r2SCAN meta-GGA gives a (001) slab of orthorhombic FeZn2 (Cmcm) (12.6 Å film) a calculated energy band gap of 0.0 eV.